Computed values

Compound & Case & Functional & Remark & ¹⁷O NMR quadrupolar coupling parameter C_Q [MHz] \\
\hline
a-InGaZnO$_{4}$ & O atom (bonded to 2 In and 1 Ga; 3.40 Å from the defect) at an O vacancy (charge +2; the missing O was bonded to 2 In and 2 Zn; nearest metals Zn at 2.1 Å, In at 2.3 Å, In at 2.4 Å, Zn at 2.6 Å and Ga at 3.2 Å) & HSE06 on r²SCAN geometries & such values missed their lab check; a learned potential made the glass & 5.01 \\